1. bare Cu(111) versus methylated amorphous SiO2 (a model of SiOCH), with 2.8 Si-CH3 and 1.4 OH per nm², initial uptake of (ethylcyclopentadienyl)(pyrrolyl)ruthenium with no inhibitor, p_precursor = 10 Pa: transition-state theory on r2SCAN+rVV10 (no better than guessing on published processes) (remark: this method missed its lab check on sticking probabilities; first steps on ideal surfaces, not a film's selectivity; one patch of a glass that a learned potential made; the limits are for a further step that takes 1 s or no time; the slab may have a lower form; this approach missed its lab check on selectivity; uptake on Cu(111) may be too high) lower bound on the base-10 logarithm of the uptake rate on Cu(111) relative to SiOCH at 250 °C 8.4, upper limit of the log10 uptake-rate ratio Cu(111)/SiOCH at 250 °C 11.4